DFT results

## 1T-ZrSe₂ (space group P-3m1), substitutional Nb on the Zr site (NbZr)
r²SCAN+rVV10 with HSE06 band edges results
number of unpaired electrons (q = +1): 0.00
number of unpaired electrons (q = 0): 1
number of unpaired electrons (q = -1): 2

## C₈H₆CaO₅ (space group P2₁/c)
r²SCAN+rVV10 results
exfoliation energy normalised by in-plane area: 16.2 meV/Å²
layer exfoliation energy (ΔE_exf): 16 meV atom⁻¹
IE (monolayer): 5.79 eV
E_vac − E_CBM (monolayer): 1.75 eV